{"compound": "Ti at the coincidence interface of Cu(111) with two sheets of graphene", "system": "one solute atom per 0.66 nm², matched at 12:13 surface cells, rotated by 16.1°, graphene strained by -1.5% and -1.5%", "method": "r2SCAN+rVV10", "remark": "not checked against measurements; an idealized interface, with no sites tried inside the graphene", "solute segregation energy to the free Cu fracture surface relative to a substitutional site in bulk Cu (negative if bound) [eV]": -0.02}